First-principles data

According to HSE06, MgIrP (P2₁/c) (remark: doubtful: it includes the strain energy of another functional's geometry) has an E_f of -0.8 eV per atom. At the MACE-MPA-0 (machine-learned potential) level, Y₅ScNi₂Zn₄ (C2/m) shows an E_f of -0.4 eV per atom. Experiment gives HgTe (F-43m) a formation enthalpy of -7.6 kcal/mol (298 K). At the MS-PBEl level, HgTe (mercuric telluride) (P4₂/mnm) shows an E_f of -0.2 eV per atom. According to PBEsol, In4Te3S (Fmm2) has an E_f of -0.3 eV per atom. According to PET-OMat-S (machine-learned potential), Sc₂IrPt₃ (R3̄m) has an E_f of -0.9 eV per atom. At the HSE06 level, Ca2PtAu (P4/mmm) (remark: doubtful: it includes the strain energy of another functional's geometry) shows an E_f of -0.8 eV per atom. At the LDA level, InSnSb (P6₃mc) (remark: doubtful: it includes the strain energy of another functional's geometry) shows an E_f of 0.0 eV per atom. At the r2SCAN level, BaMgAuGa₂ (Imm2) shows an E_f of -0.6 eV per atom. At the LDA level, Ti₂NbSn (Cmcm) (remark: doubtful: it includes the strain energy of another functional's geometry) shows an E_f of -0.4 eV per atom. At the r2SCAN level, KAlSeS (C2) shows an E_f of -1.4 eV per atom. According to AM05, Y₂Pd₁₂BiSb (I4/mmm) (remark: doubtful: it includes the strain energy of another functional's geometry) has an E_f of -0.6 eV per atom. According to HSE06, Ta4Mo3 (R3m) (remark: doubtful: it includes the strain energy of another functional's geometry) has an E_f of -0.1 eV per atom. At the SCAN+rVV10 level, HfZr₄BN₄ (Cm) (remark: doubtful: it includes the strain energy of another functional's geometry) shows an E_f of -1.8 eV per atom. According to r2SCAN, HgZnSe2 (Cm) has an E_f of -0.5 eV per atom. According to PBEsol, Ir₂PtAl₂Co (I4/mmm) has an E_f of -0.6 eV per atom. According to LDA, TiAgCuAl (P4mm) (remark: doubtful: it includes the strain energy of another functional's geometry) has an E_f of -0.2 eV per atom. At the LDA level, MgY₅Sc₄ (P4/mmm) (remark: doubtful: it includes the strain energy of another functional's geometry) shows an E_f of 0.0 eV per atom. According to PBEsol, SrCa₅V₄O₁₄ (Amm2) has an E_f of -2.9 eV per atom. According to RPA@r2SCAN, Ta2Si3Ge (Amm2) has an E_f of -0.3 eV per atom. At the PET-OMat-S (machine-learned potential) level, Sc₂Ir₃Zn (P3̄m1) shows an E_f of -0.7 eV per atom. As measured, CuMoO4 (P-1) has a formation enthalpy of -226.6 kcal/mol. At the MS0 level, CuMoO₄ (copper(II) molybdate) (C2/c) (remark: doubtful: it includes the strain energy of another functional's geometry) shows an E_f of -1.6 eV per atom. At the PBEsol level, Fe₇Ir (I4/mmm) shows an E_f of 0.0 eV per atom. At the PBEsol level, Cs2MgCrH6 (P-3m1) shows an E_f of -0.2 eV per atom. According to PET-OMat-S (machine-learned potential), ThTlAuSeS₂ (Cmcm) has an E_f of -1.1 eV per atom.